{"formula": "Ni12AlP3", "sg": "P4/mmm", "xc": "r2SCAN+rVV10", "formation enthalpy [eV atom⁻¹]": -0.32}
{"formula": "LaSr3Se4", "sg": "Cmmm, #65", "xc": "MACE-MPA-0 (machine-learned potential)", "formation enthalpy [eV atom⁻¹]": -2.02}
{"formula": "FeNi12Ag3", "sg": "P4/mmm", "xc": "DFT-HSE06", "remark": "doubtful: it includes the strain energy of another functional's geometry", "formation enthalpy [eV atom⁻¹]": 0.14}
{"formula": "Cu2Ag3Ni2", "sg": "C2/m, #12", "xc": "DFT-PBEsol", "formation enthalpy [eV atom⁻¹]": 0.15}
{"formula": "MoW3Se7Te", "sg": "P3m1", "xc": "HSE06+D3(BJ)", "remark": "doubtful: it includes the strain energy of another functional's geometry", "formation enthalpy [eV atom⁻¹]": -0.58}
{"formula": "NiTiSrAs2", "sg": "F222, #22", "xc": "MACE-MPA-0 (machine-learned potential)", "formation enthalpy [eV atom⁻¹]": -0.82}
{"formula": "InZr4SiC2", "sg": "P-6m2, #187", "xc": "r2SCAN-L", "formation enthalpy [eV atom⁻¹]": -0.80}
{"formula": "Y2Si2O7", "sg": "Fd-3m", "xc": "DFT-PBEsol", "formation enthalpy [eV atom⁻¹]": -3.26}
{"formula": "PbInTlCaI6", "sg": "R3, #146", "xc": "SCAN", "remark": "doubtful: it includes the strain energy of another functional's geometry", "formation enthalpy [eV atom⁻¹]": -1.10}
{"formula": "CO2", "sg": "Pbcn, #60", "xc": "SCAN+rVV10", "formation enthalpy [eV atom⁻¹]": -1.36}
{"formula": "IrMg2O4", "sg": "P2/m, #10", "xc": "DFT-r2SCAN", "formation enthalpy [eV atom⁻¹]": -1.82}
{"formula": "C24H10F24N10Co2", "sg": "P-1, #2", "xc": "rVV10", "formation enthalpy [eV atom⁻¹]": -0.77}
{"formula": "Ti4Bi2NaKO12", "sg": "Amm2, #38", "xc": "DFT-r2SCAN", "formation enthalpy [eV atom⁻¹]": -2.68}
{"formula": "Cu3K2Br5", "sg": "C2/m, #12", "xc": "WC", "remark": "doubtful: it includes the strain energy of another functional's geometry", "formation enthalpy [eV atom⁻¹]": -0.97}
{"formula": "SnCoMg2", "sg": "P6_3/mmc, #194", "xc": "TPSS", "remark": "doubtful: it includes the strain energy of another functional's geometry", "formation enthalpy [eV atom⁻¹]": -0.10}
{"formula": "Fe4Zr5Si3", "sg": "C2", "xc": "DFT-r2SCAN", "remark": "doubtful: it includes the strain energy of another functional's geometry", "formation enthalpy [eV atom⁻¹]": 0.04}
{"formula": "ZrTe5", "sg": "Cmcm, #63", "xc": "r2SCAN+D3(BJ)", "formation enthalpy [eV atom⁻¹]": -0.57}
{"formula": "MgSn2ZnTe4", "sg": "Pmm2", "xc": "DFT-PBEsol", "formation enthalpy [eV atom⁻¹]": -0.24}
{"formula": "GaFeZr2C", "sg": "P4/mmm, #123", "xc": "r2SCAN+rVV10", "remark": "not the ground state", "formation enthalpy [eV atom⁻¹]": -0.52}
{"formula": "Na2CsAs", "sg": "R3m, #160", "xc": "MACE-MPA-0 (machine-learned potential)", "formation enthalpy [eV atom⁻¹]": -0.35}
{"formula": "Ag7Ni", "sg": "C2/m", "xc": "r2SCAN+rVV10", "formation enthalpy [eV atom⁻¹]": 0.10}
{"formula": "InPdAu2", "sg": "I4/mmm, #139", "xc": "optB86b-vdW", "formation enthalpy [eV atom⁻¹]": -0.26}
{"formula": "SrCu2SiTe4", "sg": "I222", "xc": "DFT-PBEsol", "remark": "doubtful: it relaxed to a cell whose proportions differ from the given one's by over 8%", "formation enthalpy [eV atom⁻¹]": -0.38}
{"formula": "CrVO4-type AlPO4", "xc": "DFT-r2SCAN", "formation enthalpy [eV atom⁻¹]": -2.87, "experiment": "AlPO4 (phase not stated): formation enthalpy -1733.8 kJ/mol, or -2.9949 eV/atom (single crystal, 298 K)"}